Calculated properties

With PBEsol on HSE06 geometries, we obtain for the model's 3 Ge atoms bonded to three Ge and one O in the Ge in a stack of nitrided Ge(001)/GeO2 stack (remark: atoms' shifts narrowly missed their lab check; one small model of the interface) a mean Ge 2p chemical shift (initial state) from the average binding energy in the bulk-like Ge region of 0.12 eV, a lowest initial-state Ge 2p BE shift with respect to the average line position in the Ge interior of -0.02 eV and a max. initial-state Ge 2p BE shift (vs. mean BE in the Ge interior) of 0.24 eV.